Calculated properties

formula & symmetry & case & method & result \\
\hline
Al5 Ni1 Pt2 Ru2 & P4mm, No. 99 & - & DFT (PBEsol) & density of states within about 0.2 eV of the Fermi level 0.407 states/eV per atom \\
S1 Ta1 Te1 & R3m, No. 160 & isolated sheet, 3-layer stack & PBE+D3(BJ) & density of states within about 0.2 eV of the Fermi level 0.738 states/eV per atom \\
InGaNSb & P3m1 & - & PBE+D4 & density of states within about 0.2 eV of the Fermi level 0.213 states/eV per atom \\
Fe3 Ga1 & - & (110)-oriented film, approximately 8 Å thick, with Ru on the outermost Fe sites & DFT (PBEsol) & density of states within about 0.2 eV of the Fermi level 1.010 states/eV per atom; spin polarisation near the Fermi level 0.64 %; largest spin moment on one atom 2.247 μB \\